DFT results

We ran PBEsol+SOC on Heusler LiAg2Sn and found that its D(E) averaged from about 0.2 eV below to about 0.2 eV above EF is 0.233 states/eV per atom and its mean carrier speed at the Fermi energy is 11.93 10⁵ m/s.
When cadmium phosphide (Cd3P2) [Pn-3m] is calculated with PBE+D3 (remark: doubtful), the D(E) averaged from about 0.2 eV below to about 0.2 eV above EF is 0.109 states/eV per atom.
We ran DFT (PBE) on SnSi3C2Ge2 [Cm] (+1% biaxial strain parallel to (010)) and found that its D(E) averaged from about 0.2 eV below to about 0.2 eV above EF is 0.256 states/eV per atom, its strain energy is 1.616 meV per atom and its avg. in-plane stress (+ = tension) is 1.657 GPa.
We ran DFT (PBEsol) on cubic perovskite BaRuO3 [Pm-3m] (+0.75% shear strain between [110] and [001]) and found that its D(E) averaged from about 0.2 eV below to about 0.2 eV above EF is 0.677 states/eV per atom, its degree of spin polarisation around EF is 3.70 %, its maximum local spin moment is 0.647 μB, its strain energy is 0.201 meV per atom and its tangential stress is 0.694 GPa.
When GeSiC2 [Pmm2] is calculated with rSCAN, the D(E) averaged from about 0.2 eV below to about 0.2 eV above EF is 0.236 states/eV per atom and the mean carrier speed at the Fermi energy is 7.959 10⁵ m/s.
We ran SCAN on intermetallic Pd2AuBi [Fm-3m] and found that its D(E) averaged from about 0.2 eV below to about 0.2 eV above EF is 0.328 states/eV per atom and its mean carrier speed at the Fermi energy is 8.784 10⁵ m/s.
When niobium hafnium telluride (NbHfTe4) [P-6m2] (with the lattice vectors of NbReTe4) is calculated with rev-vdW-DF2, the D(E) averaged from about 0.2 eV below to about 0.2 eV above EF is 0.826 states/eV per atom.
When bcc Fe [Im-3m] is calculated with DFT (PBEsol), the D(E) averaged from about 0.2 eV below to about 0.2 eV above EF is 0.946 states/eV per atom, the mean carrier speed at the Fermi energy is 4.138 10⁵ m/s, the degree of spin polarisation around EF is 45.15 %, the GH is 101.8 GPa, the modulus of elasticity (Hill average) is 264.8 GPa and the second-order elastic constant C11 is 322.6 GPa. When it is measured, the shear modulus is 83 GPa (298 K), the Young's modulus is 197 GPa (refined iron) and the C11 is 234 GPa (bcc, single crystal, 298 K).
We ran DFT (PBE) on a sheet of Nb2SnMoS8 (+3.2% uniaxial strain along a shortest lattice vector) and found that its D(E) averaged from about 0.2 eV below to about 0.2 eV above EF is 0.435 states/eV per atom, its strain energy is 6.164 meV per atom and its uniaxial stress as force per unit width (positive for tension) is 1.790 N/m.
We ran PBE+D3(BJ) on vanadium platinum selenide (VPtSe4) [P-3m1] and found that its D(E) averaged from about 0.2 eV below to about 0.2 eV above EF is 0.435 states/eV per atom, its degree of spin polarisation around EF is 77.41 % and its maximum local spin moment is 1.321 μB.
We ran DFT (PBE) on CoAl2 [P-3m1] and found that its D(E) averaged from about 0.2 eV below to about 0.2 eV above EF is 0.566 states/eV per atom, its mean carrier speed at the Fermi energy is 4.841 10⁵ m/s, its degree of spin polarisation around EF is -12.13 % and its maximum local spin moment is 0.686 μB.
When InB3N4 [Pmm2] is calculated with DFT-LDA, the D(E) averaged from about 0.2 eV below to about 0.2 eV above EF is 0.121 states/eV per atom.
When intermetallic SrSnBi2 [I4/mmm] is calculated with BLYP (remark: doubtful: it relaxed to a cell whose proportions differ from the given one's by over 8%), the D(E) averaged from about 0.2 eV below to about 0.2 eV above EF is 0.434 states/eV per atom.
When rocksalt CeSb is calculated with DFT (PBE) (remark: doubtful), the D(E) averaged from about 0.2 eV below to about 0.2 eV above EF is 3.502 states/eV per atom and the degree of spin polarisation around EF is 87.50 %.
When Si2GeSn [P-6m2] is calculated with r2SCAN meta-GGA, the D(E) averaged from about 0.2 eV below to about 0.2 eV above EF is 0.105 states/eV per atom.
When ScB3As4 [Imm2] (at 3 GPa) is calculated with DFT-LDA, the D(E) averaged from about 0.2 eV below to about 0.2 eV above EF is 0.545 states/eV per atom.
When intermetallic CaCdSn2 [P4/mmm] (-1.2% biaxial strain parallel to (001)) is calculated with DFT-LDA, the D(E) averaged from about 0.2 eV below to about 0.2 eV above EF is 0.425 states/eV per atom.
We ran DFT (PBEsol) on strontium titanium chromium oxide (Sr2TiCrO6) [P4/mmm] and found that its D(E) averaged from about 0.2 eV below to about 0.2 eV above EF is 0.298 states/eV per atom, its degree of spin polarisation around EF is 94.53 % and its maximum local spin moment is 1.770 μB.
When InFeNP [Pmm2] (-3% biaxial strain parallel to (001)) is calculated with rev-vdW-DF2 (remark: doubtful), the D(E) averaged from about 0.2 eV below to about 0.2 eV above EF is 0.532 states/eV per atom.
We ran DFT (PBE) on C40 TaSi2 [P6422] (-3% uniaxial strain along [1-100]) and found that its D(E) averaged from about 0.2 eV below to about 0.2 eV above EF is 0.365 states/eV per atom.
We ran r2SCAN meta-GGA on PdPt3SiGe3 [Pm] (-1.5% biaxial strain parallel to (001)) and found that its D(E) averaged from about 0.2 eV below to about 0.2 eV above EF is 0.287 states/eV per atom, its strain energy is 5.532 meV per atom and its avg. in-plane stress (+ = tension) is -3.455 GPa.
We ran DFT (PBEsol) on intermetallic Co3Cu [P-3m1] (+1.5% biaxial strain parallel to (11-20)) and found that its D(E) averaged from about 0.2 eV below to about 0.2 eV above EF is 0.786 states/eV per atom, its degree of spin polarisation around EF is -58.56 %, its maximum local spin moment is 1.582 μB and its avg. in-plane stress (+ = tension) is 5.726 GPa.
When barium ruthenium tin oxide (Ba2RuSnO6) [P4/mmm] is calculated with DFT (PBEsol), the D(E) averaged from about 0.2 eV below to about 0.2 eV above EF is 0.430 states/eV per atom.
When molybdenum chromium silicide (MoCrSi2) [P21] (+0.8% biaxial strain parallel to (100)) is calculated with TPSS, the D(E) averaged from about 0.2 eV below to about 0.2 eV above EF is 0.897 states/eV per atom.
When palladium selenide (PdSe) [Fm-3m] is calculated with DFT (PBEsol), the D(E) averaged from about 0.2 eV below to about 0.2 eV above EF is 0.566 states/eV per atom, the mean carrier speed at the Fermi energy is 9.554 10⁵ m/s and the ΔE relative to P42/m is 92.36 meV per atom.
We ran DFT (PBE) on PtSi [P63/mmc] (at 12 GPa) and found that its D(E) averaged from about 0.2 eV below to about 0.2 eV above EF is 0.347 states/eV per atom, its mean carrier speed at the Fermi energy is 8.895 10⁵ m/s and its ΔH relative to Pnma is 149.4 meV per atom.
When cadmium telluride (CdTe) [P63/mmc] is calculated with PBE+D3(BJ) (remark: doubtful), the D(E) averaged from about 0.2 eV below to about 0.2 eV above EF is 0.212 states/eV per atom.
We ran LDA (VWN) on SnSeTe [P3m1] (with the lattice vectors of PtSeTe) and found that its D(E) averaged from about 0.2 eV below to about 0.2 eV above EF is 0.401 states/eV per atom and its mean carrier speed at the Fermi energy is 9.707 10⁵ m/s.
When intermetallic Co2NiAl [Pmmm] is calculated with DFT-LDA, the D(E) averaged from about 0.2 eV below to about 0.2 eV above EF is 1.296 states/eV per atom, the mean carrier speed at the Fermi energy is 1.988 10⁵ m/s, the degree of spin polarisation around EF is -60.63 % and the maximum local spin moment is 0.947 μB.
When intermetallic Ti2CoCu [P4/mmm] (+6.75% shear deformation between [100] and [001]) is calculated with WC, the D(E) averaged from about 0.2 eV below to about 0.2 eV above EF is 1.247 states/eV per atom and the degree of spin polarisation around EF is -1.11 %.
We ran DFT (PBE) on L11 NiCu [R-3m] (remark: doubtful) and found that its D(E) averaged from about 0.2 eV below to about 0.2 eV above EF is 0.880 states/eV per atom and its degree of spin polarisation around EF is -22.96 %.
When cadmium tin phosphide (CdSnP2) [R3m] (-1.5% uniaxial deformation along [0001]) is calculated with DFT (PBE), the D(E) averaged from about 0.2 eV below to about 0.2 eV above EF is 0.143 states/eV per atom, the strain energy is 1.509 meV per atom and the longitudinal stress in uniaxial tension (+) or compression (−) is -1.226 GPa.